hydroxylated (111) surface of bixbyite Y2O3 with 3.1 bridging OH groups per nm², following adsorption of 3.1 HF per nm², 1.94 nm² surface cell by r2SCAN+rVV10 (remark: a rebuilt layer, which a real surface needn't reach; from a provisional projection) => mean F-Y ICOHP (added F bonded to 4 Y, with at least one of those over 0.6 Å above it) -2.30 eV, mean F-Y bond order ICOBI (added F bonded to 4 Y, with at least one of those over 0.6 Å above it) 0.22